DFT results

Compound; Space group; Method; Average distance from Mn to its 7 nearest neighbors [Å]; Average distance from Fe to its 7 nearest neighbors [Å]
Mn7FeB8; Cm; DFT-PBEsol; 2.151; 2.154